Crystal  Case  Theory  Remark  Result
amorphous SiO2 with 4.1 OH per nm²  reaction O-H* + Ta(NtBu)(NMe2)3 → O-Ta(NtBu)(NMe2)2* + HNMe2 (Ta(NtBu)(NMe2)3 = (tert-butylimido)tris(dimethylamido)tantalum) at a full inhibitor layer of (dimethylamino)trimethylsilane (bound by SiMe3(NMe2) + H* → SiC3H9* + C2H7N; 2.8 per nm²), less one molecule per cell,, 1.45 nm² cell  r2SCAN+rVV10  not checked against measurements; one patch of a glass that a learned potential made; the slab has a lower form  reaction energy with the products still adsorbed, referenced to the separated reactants -1.64 eV; reaction energy including product desorption, relative to the separated reactants -0.88 eV
bare Cu(110)  reaction [C4H9S]* + HfCl4 → Cl* + [C4H9S]HfCl3 at a full inhibitor layer of butanethiol (bound by BuSH → C4H9S* + ½ H2; 5.6 per nm²), 1.08 nm² cell, gas at 10 Pa  transition-state theory on rev-vdW-DF2//r2SCAN+rVV10  not checked against measurements; from a constrained structure, not a true saddle; the top may be a constrained point on the way into the layer; with estimated vibrations  base-10 logarithm of the per-site net rate in s⁻¹ at 150 °C, assuming no competing reactions -20.8; base-10 logarithm of the per-site net rate in s⁻¹ at 250 °C, assuming no competing reactions -16.9; base-10 logarithm of the per-site net rate in s⁻¹ at 350 °C, assuming no competing reactions -14.3
clean Ru(0001)  dicobalt hexacarbonyl tert-butylacetylene adsorbed on a full inhibitor layer of (dimethylamino)trimethylsilane (bound by SiMe3(NMe2) → SiC5H14N* + ½ H2; 1.9 per nm²), less one molecule per cell,, 1.57 nm² periodic slab model  r2SCAN+rVV10  -  d_min(C_molecule–Ru_surface) 2.07 Å; precursor Co height relative to the top of the undisturbed layer (highest heavy atom) -2.4 Å; Q_Bader(adsorbate) -2.90 e
clean TiN(100) surface  reaction MoO2(acac)2 → C10H13MoO6* + H* (by C-H scission, on the surface's metal atoms; MoO2(acac)2 = bis(acetylacetonato)dioxomolybdenum), 1.78 nm² periodic slab model  optB88-vdW//r2SCAN+rVV10  r2SCAN+rVV10 missed its lab check on barriers; crowded by its periodic images; the adsorbed molecule has a nearly broken bond  ETS − EIS, with the adsorbed state as initial state (IS) 1.22 eV
amorphous HfO2 with 6.7 OH per 100 Å² of surface  dicarbonyl(cyclopentadienyl)cobalt adsorbed, 1.19 nm² periodic slab model  transition-state theory on r2SCAN+rVV10  not checked against measurements; one patch of a glass that a learned potential made  Ea(molecular desorption, 250 °C) in the Arrhenius rate law 0.90 eV; log₁₀ of the Arrhenius prefactor for desorption of the intact molecule, in s⁻¹, at 250 °C 17.9; lg(k_des/s⁻¹), molecular desorption, T = 150 °C 7.1; lg(k_des/s⁻¹), molecular desorption, T = 250 °C 9.2; lg(k_des/s⁻¹), molecular desorption, T = 350 °C 10.6; lg(k_des/s⁻¹), molecular desorption, T = 450 °C 11.5
disordered RuO2/Ru(0001) with 3.8 OH nm⁻², a stand-in for ruthenium's native oxide  reaction Ru(EtCp)2 → C14H17Ru* + H* (by C-H scission, and then H2O leaves to the gas; Ru(EtCp)2 = bis(ethylcyclopentadienyl)ruthenium) at a full inhibitor layer of pyridine (bound by pyridine → pyridine*; 1.9 per nm²), less one molecule per cell,, 1.57 nm² periodic slab model  rev-vdW-DF2//r2SCAN+rVV10  not checked against measurements; a higher saddle may lie on the way; an unconfirmed saddle; its electronic state is in doubt; one patch of a glass that a learned potential made  transition-state energy referenced to the reactants at infinite separation 0.14 eV; ETS − EIS, with the adsorbed state as initial state (IS) 1.37 eV; ΔETS = ETS(with inhibitor) − ETS(without inhibitor), best site on each surface 0.33 eV
amorphous Al2O3 with 7.2 OH per 100 Å² of surface  GaCl3 adsorbed on a full inhibitor layer of aniline (bound by aniline + OH* → C6H6N* + H2O; 4.5 per nm²), 1.11 nm² periodic slab model  optB88-vdW//r2SCAN+rVV10  not checked against measurements; one patch of a glass that a learned potential made; the slab has a lower form  adsorption energy for molecular (undissociated) adsorption, negative if favorable -0.64 eV
distorted cubic TaN(100), bare  reaction MoO2Cl2 → MoOCl2* + O* at a full inhibitor layer of pyridine (bound by pyridine → C5H4N* + ½ H2; 5.2 per nm²), 1.54 nm² periodic slab model  rev-vdW-DF2//r2SCAN+rVV10  not checked against measurements; the adsorbed precursor is ionized, so this holds only at about one per cell; the ideal slab's distortion is peculiar to this cell; the reference layer relaxed to a lower form  ETS − EIS, with the adsorbed state as initial state (IS) 1.89 eV
Si(100)-2×1:H, with a single H on every dimer atom  reaction Si-H* + Ru(acac)2(CO)2 → Si-Ru(acac)(CO)2* + Hacac (Ru(acac)2(CO)2 = bis(acetylacetonato)dicarbonylruthenium), A = 2.36 nm², P = 10 Pa  transition-state theory on HSE06-D3(BJ)//r2SCAN+rVV10  r2SCAN+rVV10 missed its lab check on sticking probabilities; the saddle may be that of another motion  kB T² d ln k/dT for the reaction from the adsorbed state at 250 °C 1.52 eV; common logarithm of the forward reaction rate coefficient (per second, from the adsorbed state) at 250 °C -1.8; log10(k_rev/s⁻¹) at 250 °C -2.5; log10 of the reactive uptake coefficient at 250 °C -14.6
Cu2O(100) with 5.6 bridging OH per nm² (a model of copper's native oxide)  reaction [C5H7O2]* + HfCl4 → Cl* + [C5H7O2]HfCl3* at a full inhibitor layer of acetylacetone (enol) (bound by Hacac + OH* → C5H7O2* + H2O; 2.8 per nm²), less one molecule per cell,, 1.43 nm² cell  rev-vdW-DF2//r2SCAN+rVV10  not checked against measurements; in the adsorbed product the ligand only bridges to the surface  reaction energy with the products still adsorbed, referenced to the separated reactants -1.08 eV
Ge(100)-2×1:H, with a single H on every dimer atom  reaction MoOCl4 → MoOCl3* + Cl*, A = 1.28 nm², P = 10 Pa  transition-state theory on optB88-vdW//r2SCAN+rVV10  r2SCAN+rVV10 missed its lab check on sticking probabilities; an electron probably moves on adsorption; the product can fall back, so it assumes a further step that takes 1 s; the saddle may be that of another motion; with estimated vibrations  base-10 logarithm of the per-site net rate in s⁻¹ at 150 °C, assuming no competing reactions -10.9; base-10 logarithm of the per-site net rate in s⁻¹ at 250 °C, assuming no competing reactions -11.0; base-10 logarithm of the per-site net rate in s⁻¹ at 350 °C, assuming no competing reactions -11.3; base-10 logarithm of the per-site net rate in s⁻¹ at 450 °C, assuming no competing reactions -11.5
clean W(110)  reaction [C4H9S]* + SiH3(NiPr2) → NiPr2* + [C4H9S]SiH3 (SiH3(NiPr2) = (diisopropylamino)silane) at a full inhibitor layer of butanethiol (bound by BuSH → C4H9S* + ½ H2; 6.1 per nm²), less one molecule per cell,, 1.48 nm² periodic slab model  r2SCAN+rVV10  not checked against measurements; from a constrained structure, not a true saddle; the reference layer relaxed to a lower form  transition-state energy referenced to the reactants at infinite separation 2.40 eV; ETS − EIS, with the adsorbed state as initial state (IS) 2.89 eV
clean Co(0001)  reaction [C4H7O]* + Hf(NMe2)4 → NMe2* + [C4H7O]Hf(NMe2)3* (Hf(NMe2)4 = tetrakis(dimethylamido)hafnium) at a full inhibitor layer of butanal (bound by butanal → C4H7O* + ½ H2; 6.1 per nm²), less one molecule per cell,, A = 1.47 nm², P = 10 Pa  transition-state theory on rev-vdW-DF2//r2SCAN+rVV10  not checked against measurements; from a constrained structure, not a true saddle; the final products' energy is unknown; the reference layer relaxed to a lower form; with estimated vibrations  base-10 logarithm of the per-site net rate in s⁻¹ at 150 °C, assuming no competing reactions -47.9; base-10 logarithm of the per-site net rate in s⁻¹ at 250 °C, assuming no competing reactions -39.7; base-10 logarithm of the per-site net rate in s⁻¹ at 350 °C, assuming no competing reactions -34.2
a-Si3N4 with an areal density of 4.3 per nm² for NH2 and 4.3 per nm² for NH  reaction C2H2N3* + H2O → triazole + OH* at a full inhibitor layer of 1,2,4-triazole (bound by triazole + NH2* → C2H2N3* + NH3; 3.4 per nm²), A = 1.16 nm², P = 10 Pa  transition-state theory on r2SCAN+rVV10  this method missed its lab check on layers' densities and losses; a higher saddle may lie on the way; a lower path may exist; its edge-sharing tetrahedra may be unusually reactive; one patch of a glass that a learned potential made; the loss may only thin the layer; the slab has a lower form  base-10 logarithm of the per-site net rate in s⁻¹ at 150 °C, assuming no competing reactions -18.1; base-10 logarithm of the per-site net rate in s⁻¹ at 250 °C, assuming no competing reactions -14.6; base-10 logarithm of the per-site net rate in s⁻¹ at 350 °C, assuming no competing reactions -12.3; base-10 logarithm of the per-site net rate in s⁻¹ at 450 °C, assuming no competing reactions -10.6